| crystal | symmetry | method | K0 [GPa] |
|---|---|---|---|
| TlMnSbI6 | P312 | PBEsol | 16 |
| Ba2Au6Tl5In | Pm | r2SCAN | 50 |
| FePd8 | I4/mmm | MEAM (force field) | 185 |
| Sr2ZnNBi | P21/m | PET-MAD-S 1.6+D3(BJ) (machine-learned potential) | 47 |
| InPd2SbBi | C2/m | PET-OMat-S (machine-learned potential) | 82 |
| CaPbSn2O6 | Amm2 | PBEsol | 84 |
| YZr3C2S2 | P3m1 | PBEsol | 161 |
| Zr5C4 | R-3m | PBEsol | 177 |
| BaSbAsO6 | P312 | PBEsol | 103 |
| MoRh2Cu | I4/mmm | MACE-MPA-0 (machine-learned potential) | 242 |
| Ag2In2STe3 | C2 | PET-OMat-S (machine-learned potential) | 38 |
| Ni3Fe2Cu3 | Cmmm | PBEsol | 194 |